First-principles data

[RPBE] interstitial C solute at the asymmetric 52.2° Σ75 (3 -4 0)/(2 -11 10) boundary in fcc Rh, rank 3 among 141 sites, lowest MLIP energy first, solute density 0.92 nm⁻² (remark: not checked against measurements): segregation energy relative to the most stable bulk Rh site (negative = bound) = -0.60 eV